crystal	symmetry	theory	enthalpy of mixing ΔH$_{mix}$ from the I212121 end members CuAlSeTe and CuGaSeTe [meV atom⁻¹]
Cu$_2$AlGaSe$_2$Te$_2$	C2	PBEsol+D3(BJ)	0.553